1. amorphous gallium-zinc oxide (1:1 Ga:Zn), O atom (of a hydroxyl; neighbours Ga at 1.85 Å (which has 4 O), Zn at 1.97 Å (4 O); H at 0.971 Å; 0.97 Å from the defect) at interstitial H (charge +1; as a hydroxyl; nearest metals Ga at 2.4 Å, Zn at 2.6 Å, Ga at 2.7 Å, Zn at 2.9 Å and Ga at 3.1 Å): r2SCAN ΔSCF (remark: a learned potential made the glass; without the cell's charged background, about 0.2 eV higher per unit of positive charge) core-level O 1s binding-energy shift (relative to its element's mean in the defect-free film) 1.61 eV
2. amorphous Al2O3 on β-Ga2O3(-201), O atom (bonded to 3 Al at 1.77 to 1.82 Å; 2.3 Å from the defect's centre; 2.8 Å into the amorphous Al2O3 from the interface) at an O vacancy (charge +1; spin moment 1 μB; 4.4 Å into the amorphous Al2O3 from the interface) in a stack: PBEsol ΔSCF on HSE06 geometries (remark: atoms' shifts narrowly missed their lab check; one small model of the interface; the glass has partly ordered; the mean of any spin-split line) core-level O 1s binding-energy shift (relative to the same atom without the defect) 0.89 eV
3. gaseous ethanol (EtOH), O atom (bonded to H and C), single molecule in vacuum: CCSD(T) with a fixed core hole on r2SCAN+rVV10 geometries core-level O 1s binding-energy shift (relative to O bonded to 2 H in gaseous H2O) -1.05 eV
4. amorphous Ga-Zn oxide (Ga:Zn = 1:2), O atom (neighbours Ga at 1.89 Å (which has 4 O), Zn at 1.99 Å (4 O), Zn at 2.00 Å (4 O), Zn at 2.05 Å (4 O); 3.89 Å from the defect) at an O vacancy holding one H (charge +1; as H on metal; the missing O was bonded to 1 Ga and 3 Zn; nearest metals Ga at 1.8 Å, Zn at 2.3 Å, Zn at 2.4 Å, Zn at 2.5 Å and Zn at 3.6 Å): LAK ΔSCF on r2SCAN geometries (remark: not checked against measurements; a learned potential made the glass; without the cell's charged background, about 0.2 eV higher per unit of positive charge) core-level O 1s binding-energy shift (relative to its element's mean in the defect-free film) -0.11 eV